DFT results

| crystal | space group | system | theory | remark | Bader charge of the Ru atom (defect charge +2) [e] | Bader charge of the Ru atom (defect charge -2) [e] | Bader charge of the Ru atom (defect charge -3) [e] |
|---|---|---|---|---|---|---|---|
| orthorhombic Si2CN4 | Aea2 | ruthenium on the silicon site (Ru_Si) | r2SCAN | this charge state isn't settled | 1.67 | 0.97 | 0.86 |